First-principles data

| crystal | space group | functional | calculated lowest direct bandgap [eV] |
|---|---|---|---|
| cubic perovskite CsMgF₃ | - | HSE06 | 9.09 |
| tetragonal LiCa₂YO₄ (lithium calcium yttrium oxide) | #141 | HSE06 | 5.48 |